{"compound": "W2ZrO8", "space_group": "#198", "system": "point defect H_i", "method": "r2SCAN, against HSE06's band edges", "donor ionization energy ΔED from the conduction band edge [eV]": 1.06, "EA − EV [eV]": 4.29, "energy separation between the deepest defect level and the nearest band edge [eV]": 1.06, "formation energy of H_i⁺ at the VBM relative to H2 gas [eV]": -2.71}
{"compound": "CrInO3", "space_group": "#148", "method": "r2SCAN meta-GGA", "E_form [eV/atom]": -2.09}